Calculated properties

We ran r2SCAN+rVV10 on a film of Ti3AlN(110) on rhombohedral BaTiO3(11-20) (remark: this method failed a lab check: work of separation) and found that its work of separation is 2.91 J/m².
We ran r2SCAN+rVV10 on a film of Mo(110) on SrMg2Sb2(10-11), fit 2 and found that its shortest distance across is 2.70 Å and its interface dipole is 1.74 eV.
When a film of Bi(0001) on RbLuO2(10-14) is calculated with r2SCAN+rVV10 with HSE06 band edges (remark: this method failed a lab check: a barrier's change between two metals on one substrate), the electron barrier is 3.40 eV and the hole barrier is 1.77 eV.
When I-42d CdSnAs2(100) on Fm-3m SrS(100) is calculated with r2SCAN+rVV10 with HSE06 band edges, the valence offset (film less substrate) is 0.377 eV and the conduction offset (film less substrate) is -2.85 eV.
When a film of Pt(110) on PtTe(0001) is calculated with r2SCAN+rVV10, the work of separation is 2.19 J/m², the shortest distance across is 2.48 Å and the contact potential is 0.661 eV.
When ZrSe3(101) on ZnIn2Se4(100) is calculated with r2SCAN+rVV10 with HSE06 band edges, the valence offset (film less substrate) is 0.703 eV and the conduction offset (film less substrate) is -0.166 eV.
We ran r2SCAN+rVV10 with HSE06 band edges on Sr3P4(110) on AlInP2(100) [zincblende (110)], fit 2 and found that its valence offset (film less substrate) is 0.632 eV and its conduction offset (film less substrate) is -0.0542 eV.
We ran r2SCAN meta-GGA on a film of Cu3Ag on ZrO2 (remark: a learned potential made the glass) and found that its work function of the parted electrode is 4.17 eV and its unrelaxed work of separation is 0.901 J/m².
We ran r2SCAN+rVV10 with HSE06 band edges on MgTe(10-10) on YF3(101) and found that its valence offset (film less substrate) is 5.91 eV and its conduction offset (film less substrate) is -1.29 eV.
We ran r2SCAN+rVV10 on Fm-3m CoSi2(111) on P21/m Ir4Si5(10-1) and found that its work of separation is 3.03 J/m², its shortest distance across is 2.22 Å and its contact potential is 0.601 eV.
We ran r2SCAN+rVV10 on a film of YGe(111) on NbB(111) and found that its work of separation is 2.87 J/m², its shortest distance across is 2.13 Å and its contact potential is -0.485 eV.
When a film of CoAl(100) on fcc Co(100), fit 2 is calculated with r2SCAN+rVV10, the shortest distance across is 2.14 Å and the contact potential is -0.0600 eV.
We ran r2SCAN+rVV10 with HSE06 band edges on P2O5(100) on GaAs(110) and found that its valence offset (film less substrate) is -5.88 eV and its conduction offset (film less substrate) is 0.417 eV.
We ran r2SCAN+rVV10 on a film of Al(111) on BaMg2P2(0001) (remark: this method failed a lab check: work of separation) and found that its work of separation is 0.876 J/m².
We ran r2SCAN+rVV10 with HSE06 band edges on Ir(111) on a rhombohedral oxyfluoride-structured YOF(0001) substrate and found that its electron barrier is 3.85 eV.
We ran HSE06 with spin–orbit coupling on AlP/AlAs0.625P0.375 on GaAs0.375P0.625(001) and found that its electron barrier from the first layer into the second is 0.158 eV, its hole barrier from the first layer into the second is -0.399 eV, its theoretical first layer's gap is 2.15 eV and its theoretical second layer's gap is 1.91 eV.
We ran HSE06 with spin–orbit coupling on the GaP0.5As0.5–GaAs heterointerface on a (001) GaAs substrate and found that its electron barrier from the first layer into the second is -0.287 eV, its hole barrier from the first layer into the second is -0.143 eV, its theoretical first layer's gap is 1.73 eV and its theoretical second layer's gap is 1.30 eV.
We ran a dielectric-dependent hybrid with spin–orbit coupling on the SrHfO3–KNbO3 heterointerface on a (001) SrHfO3 substrate and found that its hole barrier from the first layer into the second is -0.729 eV, its theoretical first layer's gap is 6.44 eV and its theoretical second layer's gap is 2.72 eV.
We ran r2SCAN+rVV10 on a film of K(100) on SmSF(001) and found that its shortest distance across is 3.19 Å and its interface dipole is -2.33 eV.
When the 4H-SiC/Zr0.2Hf0.8O2 interface is calculated with r2SCAN with hybrid band edges (remark: a learned potential made the glass), the hole barrier is 2.01 eV.
When a film of Au(111) on SiSe2(100), fit 2 is calculated with r2SCAN+rVV10, the shortest distance across is 2.96 Å and the interface dipole is 0.893 eV.
When a film of CdAs2O6(10-11) on GaAs(110) is calculated with r2SCAN+rVV10, the work of separation is 0.685 J/m², the shortest distance across is 1.74 Å and the interface dipole is 1.37 eV.
When a film of TiAl(110) on SrTiO3(100) is calculated with r2SCAN+rVV10, the shortest distance across is 2.01 Å and the interface dipole is 0.182 eV.
We ran r2SCAN+rVV10 on a film of TmAu(100) on cubic TaN(100) and found that its work of separation is 2.84 J/m², its shortest distance across is 2.31 Å and its contact potential is 0.589 eV.